Calculations on the neutral Hg vacancy (next to 2 S and 2 Se) in Hg₃S₂Se (Cm) (36-atom cell, from the pure elements) with r2SCAN+SOC (remark: doubtful: it includes the strain energy of another functional's geometry) yield an E_form of 2.40 eV.
With optB88-vdW, we obtain for As substituting for Se (site 1 of 2) in ScInSe2 (R3m) (1 in 26) (remark: doubtful: it includes the strain energy of another functional's geometry) a substitution energy E_sub of 1.94 eV.
Calculations on a neutral Fe-on-Al antisite defect in AlFeSi (I4mm) (27-atom cell, from the pure elements) with HSE06 hybrid DFT (remark: doubtful: it includes the strain energy of another functional's geometry) yield an E_form of 0.84 eV.
With r2SCAN meta-GGA, we obtain for the neutral C vacancy in Ti₃SiCN (P-3m1) (48-atom cell, from the pure elements) an E_form of 2.53 eV.